First-principles data

crystal  space group  system  method  remark  axial ⁹¹Zr hyperfine coupling b (A∥ = a + 2b) [MHz]
monoclinic zirconium dioxide  No. 14  defect pair of an O monovacancy and Ga at the Zr position, charge +2, spin 1/2, on the O site with 3 Zr at a mean 2.09 Å, about C1 symmetry, nucleus: Zr with 7 O at 2.04 to 2.28 Å, 4.7 Å from the atom with the most spin  r2SCAN on HSE06 geometries  the isotropic part lacks core polarization; in a test radical the isotropic part was over 25% off the all-electron value  -1.65
HfZrO₄ (HZO)  No. 7  defect pair of W at the Hf position and Si at the Hf position, polar orthorhombic phase, Hf and Zr in alternate (001) planes, charge 0, spin 1, about C1 symmetry, nucleus: Zr with 7 O at 2.06 to 2.26 Å, 3.35 Å from the atom with the most spin  PBEsol on HSE06 geometries  hardly checked against measurements for such a metal; the isotropic part lacks core polarization  0.35